Computed values

r2SCAN meta-GGA gives LiAlF4 (Cmc21) a calculated min. direct gap of 8.28 eV.
HSE06 hybrid DFT predicts that NaNbSTe (P6_3mc) has a calculated min. direct gap of 1.48 eV.
HSE06 hybrid DFT gives InGaAl3As5 (P1) a calculated min. direct gap of 2.11 eV.
HSE06 hybrid DFT gives Ba3NaSbSi (Pmn2_1) a calculated min. direct gap of 0.57 eV.